Computed values

gas-phase dipolar dissociation e⁻ + Fe(CO)2 → Fe(CO)⁻ + CO⁺ + e⁻ / CCSD(T)//ωB97X-D3(BJ) (remark: not checked against measurements; some of this molecule's thresholds have a large triples correction; spin-contaminated) / thermochemical threshold energy at 0 K: 14.45 eV
gas-phase ion-pair formation e⁻ + AlPhCl2 → AlPhCl⁺ + Cl⁻ + e⁻ / ωB97M-V//ωB97X-D3(BJ) (remark: not checked against measurements) / thermochemical threshold energy at 0 K: 8.31 eV
gas-phase DEA reaction SiFClI + e⁻ → SiFCl⁻ + I / PBE0-D3(BJ)//ωB97X-D3(BJ) (remark: not checked against measurements) / thermochemical threshold energy at 0 K: 0.62 eV
gas-phase dissociative electron attachment e⁻ + SnH3(NHMe) → SnH2(NHMe)⁻ + H / ωB97M-V//ωB97X-D3(BJ) (remark: not checked against measurements) / thermochemical threshold energy at 0 K: 1.22 eV
gas-phase ion-pair dissociation e⁻ + BBrI → BI⁺ + Br⁻ + e⁻ / B2GP-PLYP-D3(BJ)//ωB97X-D3(BJ) (remark: not checked against measurements) / thermochemical threshold energy at 0 K: 8.83 eV
electron-induced cleavage of a free WO(NH2)2 molecule into neutral WO(NH2), the NH2⁺ fragment ion and 2 outgoing electrons / B2GP-PLYP-D3(BJ)//ωB97X-D3(BJ) (remark: not checked against measurements) / thermochemical threshold energy at 0 K: 15.81 eV
the gas-phase dissociative electron attachment e⁻ + AlMe2(GeH3) → AlMe(GeH3)⁻ + CH3 / r²SCAN-D4//ωB97X-D3(BJ) (remark: not checked against measurements) / thermochemical threshold energy at 0 K: 1.86 eV
the gas-phase dissociative ionization e⁻ + CBr2I → CBr2 + I⁺ + 2 e⁻ / ωB97M-V//ωB97X-D3(BJ) (remark: not checked against measurements) / thermochemical threshold energy at 0 K: 11.96 eV
gas-phase dissociative ionization e⁻ + CoCl2(NCMe) → CoCl(NCMe) + Cl⁺ + 2 e⁻, NCMe: acetonitrile / B2GP-PLYP-D3(BJ)//ωB97X-D3(BJ) (remark: not checked against measurements) / thermochemical threshold energy at 0 K: 16.06 eV
the gas-phase dissociative electron attachment e⁻ + CHF2OCH3 → CHF2OCH2⁻ + H, parent molecule: difluoromethyl methyl ether / B2GP-PLYP-D3(BJ)//ωB97X-D3(BJ) (remark: not checked against measurements) / thermochemical threshold energy at 0 K: 3.46 eV
gas-phase dissociative electron attachment e⁻ + Mg(tBu)Cl → MgCl⁻ + tBu / ωB97M-V//ωB97X-D3(BJ) (remark: not checked against measurements) / thermochemical threshold energy at 0 K: 0.48 eV
gas-phase electron-impact dissociative ionization e + GaFCl2 → GaFCl⁺ + Cl + 2e / B2GP-PLYP-D3(BJ)//ωB97X-D3(BJ) (remark: not checked against measurements) / thermochemical threshold energy at 0 K: 12.70 eV